Calculated properties

Cu2ZnHfSe4 [I-42m, no. 121]
functional: PET-MAD-S 1.6 (machine-learned potential)
formation energy from the elements: -0.74 eV/atom

MnCoNi6 [P4/mmm]
functional: DFT-PBE
remark: doubtful: it includes the strain energy of another functional's geometry
formation energy from the elements: -0.03 eV/atom